- TiN(100) (Fm-3m)/CaCrO4(100) (I41/amd) stack: r²SCAN+rVV10 (remark: this method failed a lab check: work of separation) separation work 1.06 J/m^2
- Fm-3m LaP(100) on C2/m Ga2O3(100): r²SCAN+rVV10 separation work 0.579 J/m^2, shortest interatomic distance across the interface 2.83 Å, interface dipole -0.237 eV
- BaZnO2 [P3121]: r²SCAN bulk modulus B0 93 GPa
- LaPb3(100) (Pm-3m)/Cu(100) (Fm-3m) stack: r²SCAN+rVV10 separation work 2.20 J/m^2, shortest interatomic distance across the interface 2.83 Å, work function difference (LaPb3 minus Cu) -1.25 eV
- a-SrO–4H-SiC interface: dielectric-dependent PBE0 (remark: a learned potential made the glass) calculated forbidden gap width of the dielectric 4.12 eV
- P4/mmm TiAlN2(001) [rock salt (100)] on Pnma Li3PO4(101): r²SCAN+rVV10 with HSE06 band edges (remark: this method failed a lab check: a barrier's change between two metals on one substrate) electron injection barrier 1.44 eV, hole injection barrier 6.52 eV
- Fe3Si(110) (Fm-3m)/CuMnAs(001) (P4/nmm) stack: r²SCAN+rVV10 separation work 3.65 J/m^2, shortest interatomic distance across the interface 2.36 Å, work function difference (Fe3Si minus CuMnAs) 0.181 eV
- V6Ga2H [P-4m2], partner: Zn(0001): r²SCAN+rVV10 interfacial adhesion work W_adh with Zn(0001) at the r²SCAN+rVV10 level 3.00 J/m^2
- LiCl(100) (Fm-3m)/BaTe2(100) (I4/mcm) interface: r²SCAN+rVV10 with HSE06 band edges valence-band edge of LiCl above that of BaTe2 -4.39 eV, conduction-band edge of LiCl above that of BaTe2 2.43 eV
- a-HfSiO4/Nb3Pb interface: r²SCAN (remark: a learned potential made the glass) electrode work function (WF) after interface cleavage 4.25 eV, W_sep (unrelaxed) 0.702 J/m^2
- NbB(010) (Cmcm)/Ca2SnO4(010) (Pbam) stack, lattice match 4: r²SCAN+rVV10 (remark: this method failed a lab check: work of separation) separation work 3.48 J/m^2
- Cu2HgSiTe4(001) (I-42m)/CsPbBr3(100) (Pm-3m) stack: r²SCAN+rVV10 separation work 0.413 J/m^2, shortest interatomic distance across the interface 2.48 Å, interface dipole 0.0750 eV